Computed values

* Pd$_2$Ta (Immm, no. 71), crystal structure from r²SCAN, cell edges a, b, c in order of increasing length: r2SCAN + spin-orbit coupling + Boltzmann transport with a constant mean free path (remark: the same calculation in r2SCAN missed its lab check; the mean Hall coefficient's sign depends on the scattering that is assumed; so anisotropic that a polycrystal's value can lie far from the mean) ordinary Hall effect (OHE) coefficient in a weak a-axis magnetic field at 295 K (negative for electrons) -0.227 ×10⁻¹⁰ m³/C, initial slope dρ_H/dB of the ordinary Hall resistivity for B ∥ b at 295 K (negative if electron-like) -1.64 ×10⁻¹⁰ m³/C, 295 K low-field ordinary Hall coefficient (B along c, electrons negative, holes positive) 0.322 ×10⁻¹⁰ m³/C, 295 K ordinary Hall coeff. (low field, avg. over directions, − for electrons, + for holes) -0.516 ×10⁻¹⁰ m³/C
* H-terminated Si$_{0.5}$Ge$_{0.5}$(100)-(2×1) (one H per dimer atom), reaction Ge-H* + Ge2H6 → Ge-GeH3* + GeH4, surface cell area 1.22 nm², p = 10 Pa: transition-state theory on optB88-vdW//r2SCAN+rVV10 (remark: r2SCAN+rVV10 missed its lab check on sticking probabilities; one random arrangement of the alloy; with estimated vibrations) log10 of the net rate per site in s⁻¹ at 150 °C, for this reaction in the absence of competing ones -18.1, log10 of the net rate per site in s⁻¹ at 250 °C, for this reaction in the absence of competing ones -14.5, log10 of the net rate per site in s⁻¹ at 350 °C, for this reaction in the absence of competing ones -12.1, log10 of the net rate per site in s⁻¹ at 450 °C, for this reaction in the absence of competing ones -10.3